First-principles data

Q: What does HSE06 on r²SCAN+rVV10 geometries give for Sc/Nb co-substituted Pca2₁ ZrO<sub>2</sub> (Sc on 3.12% of cation sites, Nb on 3.12% of cation sites) (stress-free, one quasi-random Zr30ScNbO64 cell, uniform polarization reversal with oxygen crossing the cation planes, through Pbcm)?
A: The calculated bandgap (at the transition state) is 4.80 eV.